[DFT (PBEsol)] W2MoCrN4 (space group #164) (remark: doubtful): arithmetic mean of the Voigt and Reuss shear moduli = 243.5 GPa, Hill-averaged Young's modulus = 603.7 GPa, C11 = 678.5 GPa, C12 = 225.0 GPa, C13 = 218.0 GPa, C33 = 805.0 GPa
[MACE-MPA-0 (machine-learned potential)] ordered InTe0.5S0.5 (space group #166): arithmetic mean of the Voigt and Reuss shear moduli = 15.59 GPa, Hill-averaged Young's modulus = 40.40 GPa, C11 = 56.80 GPa, C12 = 24.98 GPa, C13 = 23.59 GPa, C33 = 42.59 GPa
[r2SCAN meta-GGA] Ba3ZrPb2O9 (space group P-3m1), on the lattice of Ba3ZrTi2O9: arithmetic mean of the Voigt and Reuss shear moduli = 112.2 GPa, Hill-averaged Young's modulus = 293.8 GPa, C11 = 398.7 GPa, C12 = 174.5 GPa, C13 = 196.9 GPa
[DFT (PBEsol)] wurtzite GaAs (space group P63mc): arithmetic mean of the Voigt and Reuss shear moduli = 42.77 GPa, Hill-averaged Young's modulus = 106.5 GPa, energy relative to zinc blende = 11.90 meV/atom, Poisson's ratio from the Hill-averaged bulk and shear moduli = 0.245, estimated Vickers hardness (empirical correlation) = 6.458 GPa [measured: GaAs (F-43m): Young's modulus = 116 GPa, Poisson's ratio = 0.25; GaAs (phase not stated): shear modulus = 46.6 GPa (isotropic average); GaAs (zinc blende, F-43m): microindentation hardness = 721 kgf/mm² (20 g load, PMT-3 microhardness tester)]
[MACE-MPA-0 (machine-learned potential)] cubic AlN (space group #216): arithmetic mean of the Voigt and Reuss shear moduli = 116.0 GPa, Hill-averaged Young's modulus = 293.2 GPa, C11 = 298.6 GPa, C12 = 160.4 GPa, C44 = 164.2 GPa [measured: AlN (P63mc): shear modulus = 131 GPa (ceramic, average over several tests, plate impact tests); AlN (hexagonal, P63mc): Young's modulus = 345 GPa]
[PET-MAD-S 1.6 (machine-learned potential)] NaBaF3 (space group #221): arithmetic mean of the Voigt and Reuss shear moduli = 39.57 GPa, Hill-averaged Young's modulus = 97.97 GPa, C11 = 157.9 GPa, C12 = 14.52 GPa, C44 = 25.98 GPa, Poisson's ratio from the Hill-averaged bulk and shear moduli = 0.238
[MACE-MPA-0 (machine-learned potential)] Sr2NbSnO6 (space group P4/mmm): arithmetic mean of the Voigt and Reuss shear moduli = 72.08 GPa, Hill-averaged Young's modulus = 183.0 GPa, C11 = 227.8 GPa, C12 = 106.5 GPa, C13 = 65.20 GPa, C33 = 259.9 GPa
[MACE-MPA-0 (machine-learned potential)] Ba2PbSn3O9 (space group #123): arithmetic mean of the Voigt and Reuss shear moduli = 80.72 GPa, Hill-averaged Young's modulus = 202.1 GPa, C11 = 243.6 GPa, C12 = 82.25 GPa, C13 = 80.46 GPa, C33 = 249.2 GPa
[DFT (PBE)] CaSnO2S (space group #123): arithmetic mean of the Voigt and Reuss shear moduli = 55.85 GPa, Hill-averaged Young's modulus = 140.5 GPa, C11 = 250.5 GPa, C12 = 66.11 GPa, C13 = 37.10 GPa, C33 = 135.6 GPa
[Stillinger-Weber (force field)] Zn6STe5 (space group P-4m2): arithmetic mean of the Voigt and Reuss shear moduli = 23.75 GPa, Hill-averaged Young's modulus = 63.17 GPa, C11 = 98.93 GPa, C12 = 41.82 GPa, C13 = 48.53 GPa, C33 = 82.39 GPa
[MACE-MPA-0 (machine-learned potential)] zinc blende Si0.5Ge0.5: arithmetic mean of the Voigt and Reuss shear moduli = 42.90 GPa, Hill-averaged Young's modulus = 108.1 GPa, energy relative to the P3m1 phase = 10.22 meV/atom
[PET-OMAD-S (machine-learned potential)] CuIn4GaS8 (space group #216): arithmetic mean of the Voigt and Reuss shear moduli = 8.15 GPa, Hill-averaged Young's modulus = 23.58 GPa, C11 = 100.8 GPa, C12 = 60.48 GPa, C44 = 3.98 GPa
[PET-OMat-S (machine-learned potential)] BaSn2Bi2 (space group P-3m1): arithmetic mean of the Voigt and Reuss shear moduli = 4.48 GPa, Hill-averaged Young's modulus = 12.67 GPa, C11 = 38.76 GPa, C12 = 36.15 GPa, C13 = 15.54 GPa, C33 = 25.76 GPa
[PET-MAD-S 1.6 (machine-learned potential)] W6AlSiC4 (space group P-6m2): arithmetic mean of the Voigt and Reuss shear moduli = 114.3 GPa, Hill-averaged Young's modulus = 298.7 GPa, C11 = 369.1 GPa, C12 = 156.9 GPa, C13 = 217.1 GPa, C33 = 417.8 GPa
[DFT (PBE)] ordered Ge0.1Si0.9 (space group #119): arithmetic mean of the Voigt and Reuss shear moduli = 61.09 GPa, Hill-averaged Young's modulus = 148.1 GPa, C11 = 174.9 GPa, C12 = 28.50 GPa, C13 = 54.52 GPa
[MACE-MPA-0+D3(BJ) (machine-learned potential)] YSc3AlN5 (space group #160): arithmetic mean of the Voigt and Reuss shear moduli = 143.9 GPa, Hill-averaged Young's modulus = 350.0 GPa, C11 = 394.8 GPa, C12 = 120.4 GPa, C13 = 94.97 GPa, C33 = 438.9 GPa